Computed values

formula  system  functional  remark  nuclear quadrupole coupling constant C_Q of ¹⁷O [MHz]
amorphous InGaZnO4 of low density (5.24 g/cm³)  O atom (bonded to 2 Ga at 1.77 to 1.80 Å), defect-free, quenched sample 5  r2SCAN with semicore states  such values missed their lab check; a learned potential made the glass  5.06